TaW4CN4 [P-6m2] was studied in r2SCAN meta-GGA (remark: doubtful: it includes the strain energy of another functional's geometry), where its formation enthalpy equals -0.45 eV atom⁻¹.
rhombohedral ordered Mg₀.₂₅Zn₀.₇₅O [R3̄m] was studied in r2SCAN meta-GGA, where its formation enthalpy equals -1.89 eV atom⁻¹.
Within GGA-PBEsol, NiRh2 [Immm] is found to have a formation enthalpy of 0.03 eV atom⁻¹.
orthorhombic barium strontium manganese oxide Ba₂SrMn₃O₇ [Pmmm] was studied in PBE+U, where its formation enthalpy equals -2.52 eV atom⁻¹.
CdCuO2 [P4/mmm] was studied in RPBE, where its formation enthalpy equals -0.57 eV atom⁻¹.
rhombohedral chromium iron silicide Cr₃FeSi₄ [R3] was studied in RPBE (remark: doubtful: it includes the strain energy of another functional's geometry), where its formation enthalpy equals -0.28 eV atom⁻¹.
Na2PtSi2 [P-3m1] was studied in GGA-PBE, where its formation enthalpy equals 0.06 eV atom⁻¹.
tetragonal MnPtNi₆ intermetallic [P4/mmm] was studied in optB88-vdW, where its formation enthalpy equals -0.06 eV atom⁻¹.
Within GGA-PBEsol, monoclinic Co₂Pd₄Ge₂Si [Pm] (remark: doubtful: it includes the strain energy of another functional's geometry) is found to have a formation enthalpy of -0.42 eV atom⁻¹.
Within DFT-LDA, monoclinic Fe₃CoS₂Se₂ [Pm] (remark: doubtful: it includes the strain energy of another functional's geometry) is found to have a formation enthalpy of -0.41 eV atom⁻¹.
rhombohedral PbSi₆C₇ [R3m] was studied in GGA-PBE (remark: doubtful: it includes the strain energy of another functional's geometry), where its formation enthalpy equals 0.16 eV atom⁻¹.
Within BLYP, hexagonal Ba₂Hf₂Se₃Te₃ [P6̄m2] is found to have a formation enthalpy of -1.39 eV atom⁻¹.
Within SevenNet-l3i5 (machine-learned potential), orthorhombic gold tin antimonide AuSn₈Sb [C222] is found to have a formation enthalpy of 0.00 eV atom⁻¹.
Within DFT-LDA, orthorhombic Sr₆SiGeO₂ [Imm2] (remark: doubtful: it includes the strain energy of another functional's geometry) is found to have a formation enthalpy of -1.53 eV atom⁻¹.
Within rev-vdW-DF2, orthorhombic hafnium titanium niobium nitride Hf₂TiNbN₄ [Pmmm] (remark: doubtful: it includes the strain energy of another functional's geometry) is found to have a formation enthalpy of -1.73 eV atom⁻¹.
Nd2Co14Sn3 [R3m] was studied in GGA-PBE, where its formation enthalpy equals -0.09 eV atom⁻¹.